Simulation summary

Br3FH2Sc2 (P3m1), +6.75% shear strain between [11-20] and [0001]
functional: r2SCAN+D3(BJ)
energy relative to the unstrained cell: 1.629 meV/atom
shear stress: 0.380 GPa

BaCaPb4 (Pnma), +3% biaxial strain in the (010) plane
functional: DFT-r2SCAN
remark: doubtful
energy relative to the unstrained cell: 10.87 meV/atom

A15 Mo3Si (Pm-3n), -3% biaxial strain in the (001) plane
functional: DFT-PBEsol
energy relative to the unstrained cell: 50.09 meV/atom
mean in-plane stress, positive in tension: -19.35 GPa

TaTi3C2Ge2 (Pmm2), +0.8% uniaxial strain along [001]
functional: DFT-PBEsol
energy relative to the unstrained cell: 0.620 meV/atom
uniaxial stress, positive in tension: 1.920 GPa

Li4O5U (I4/m), +1.5% biaxial strain in the (001) plane
functional: MACE-MPA-0 (machine-learned potential)
energy relative to the unstrained cell: 1.986 meV/atom
mean in-plane stress, positive in tension: 1.934 GPa

Hg5MgTe6 (P3m1), +0.5% uniaxial strain along [11-20]
functional: PBEsol+D3(BJ)
energy relative to the unstrained cell: 0.129 meV/atom
uniaxial stress, positive in tension: 0.233 GPa

Mo3Se8W (P-6m2), -1% biaxial strain in the (0001) plane
functional: MACE-MPA-0+D3(BJ) (machine-learned potential)
energy relative to the unstrained cell: 2.758 meV/atom
mean in-plane stress, positive in tension: -2.221 GPa

K4Au2PBi (Amm2), +2% uniaxial strain along [100], other dimensions held
functional: DFT-PBEsol
energy relative to the unstrained cell: 0.789 meV/atom
uniaxial stress, positive in tension: 0.440 GPa

V (Im-3m), +2% biaxial strain in the (111) plane, other dimensions held
functional: MACE-MPA-0 (machine-learned potential)
energy relative to the unstrained cell: 11.30 meV/atom
mean in-plane stress, positive in tension: 6.429 GPa

Ba2O9SrTi3 (Amm2), -4.5% biaxial strain in the (010) plane, other dimensions held
functional: rigid-ion Morse (force field)
remark: doubtful
energy relative to the unstrained cell: 72.72 meV/atom
mean in-plane stress, positive in tension: -23.06 GPa

InAl5P3Sb3 (P3m1), -0.8% biaxial strain in the (0001) plane
functional: mBEEF
energy relative to the unstrained cell: 1.541 meV/atom
mean in-plane stress, positive in tension: -1.167 GPa

ScGaNb2O8 (P-1), +3% biaxial strain in the (010) plane
functional: CHGNet 0.3.0+D3(BJ) (machine-learned potential)
energy relative to the unstrained cell: 16.26 meV/atom
mean in-plane stress, positive in tension: 7.497 GPa

CoPt3GeSi3 (Pm), -1.6% biaxial strain in the (010) plane
functional: MACE-MPA-0 (machine-learned potential)
energy relative to the unstrained cell: 5.308 meV/atom
mean in-plane stress, positive in tension: -3.600 GPa

CoV5 (Cmmm), +1.5% biaxial strain in the (001) plane
functional: PET-OMat-S (machine-learned potential)
energy relative to the unstrained cell: 3.585 meV/atom
mean in-plane stress, positive in tension: 2.901 GPa

CSi9Sn4 (Cm), +0.8% uniaxial strain along [001]
functional: DFT-PBEsol
energy relative to the unstrained cell: 0.606 meV/atom
uniaxial stress, positive in tension: 1.133 GPa

Ga2In2PSb3 (P3m1), -0.8% biaxial strain in the (0001) plane
functional: optPBE-vdW
energy relative to the unstrained cell: 1.149 meV/atom
mean in-plane stress, positive in tension: -0.710 GPa

As2BiLa4Sb (P2/m), +2.4% uniaxial strain along [100], other dimensions held
functional: PET-OMAD-S (machine-learned potential)
energy relative to the unstrained cell: 4.342 meV/atom
uniaxial stress, positive in tension: 1.775 GPa

L12 Co3Ti, +0.75% uniaxial strain along [111]
functional: EAM (force field)
energy relative to the unstrained cell: 0.507 meV/atom
uniaxial stress, positive in tension: 1.701 GPa

alpha-Ti (P63/mmc), +1% biaxial strain in the (11-20) plane
functional: spline MEAM (force field)
energy relative to the unstrained cell: 1.892 meV/atom
mean in-plane stress, positive in tension: 1.739 GPa

fcc Ar (Fm-3m), +1.6% biaxial strain in the (111) plane, other dimensions held
functional: SCAN+rVV10
energy relative to the unstrained cell: -0.762 meV/atom
mean in-plane stress, positive in tension: 0.208 GPa

NbO4Rb3 (I-42m), +3% biaxial strain in the (100) plane
functional: DFT-PBEsol
energy relative to the unstrained cell: 4.540 meV/atom
mean in-plane stress, positive in tension: 1.041 GPa

keatite (SiO2) (P43212), -4.5% uniaxial strain along [110], other dimensions held
functional: non-SCC DFTB (tight binding)
energy relative to the unstrained cell: 12.30 meV/atom
uniaxial stress, positive in tension: -6.136 GPa

Mn3NbTi2 (P4/mmm), -2.25% uniaxial strain along [001], other dimensions held
functional: DFT-r2SCAN
energy relative to the unstrained cell: 8.505 meV/atom
uniaxial stress, positive in tension: -8.960 GPa

C10H8N6 (P2_1/c), +2.25% shear strain between [100] and [010]
functional: r2SCAN+D3(BJ)
energy relative to the unstrained cell: 0.116 meV/atom
shear stress: 0.174 GPa

MgSe4TeZn4 (Imm2), -3.6% biaxial strain in the (001) plane, other dimensions held
functional: DFT-PBEsol
energy relative to the unstrained cell: 27.96 meV/atom
mean in-plane stress, positive in tension: -5.397 GPa

ilmenite-type CuO3V (R-3), +3% uniaxial strain along [0001]
functional: BLYP
energy relative to the unstrained cell: 2.558 meV/atom
uniaxial stress, positive in tension: 3.704 GPa

CsH4PtRb (I-4m2), +2% uniaxial strain along [100]
functional: r2SCAN+rVV10
energy relative to the unstrained cell: 0.206 meV/atom
uniaxial stress, positive in tension: 0.188 GPa

SrGa2 (P6/mmm), +4.5% uniaxial strain along [1-100], other dimensions held
functional: MACE-MPA-0 (machine-learned potential)
energy relative to the unstrained cell: 14.49 meV/atom
uniaxial stress, positive in tension: 3.623 GPa

Cu3Au-type InNi3, +3% shear strain between [001] and [110]
functional: PET-OMat-S (machine-learned potential)
energy relative to the unstrained cell: 3.386 meV/atom
shear stress: 2.748 GPa

MoO3 (Cmcm), +1% uniaxial strain along [010], other dimensions held
functional: rev-vdW-DF2
energy relative to the unstrained cell: -0.089 meV/atom
uniaxial stress, positive in tension: 0.250 GPa

GeSi3Sn4 (P3m1), -0.75% biaxial strain in the (0001) plane
functional: PET-OMAD-S (machine-learned potential)
energy relative to the unstrained cell: 1.139 meV/atom
mean in-plane stress, positive in tension: -0.912 GPa

Al2NP (R3m), +1.6% biaxial strain in the (10-10) plane
functional: rev-vdW-DF2
energy relative to the unstrained cell: 5.594 meV/atom
mean in-plane stress, positive in tension: 3.607 GPa